Calculated properties

Li5CuO3 in Cccm by DFT (r2SCAN) → modulus of elasticity in shear 58 GPa, Young modulus 143 GPa